DFT results

- Ag_4 cluster on the clean GaAs(110) surface, unreacted with the surface: rev-vdW-DF2 (remark: the same calculation in r2SCAN+rVV10 missed its lab check; the flat form isn't level) energy of the heaped or upright form less the flat-lying form 0.89 eV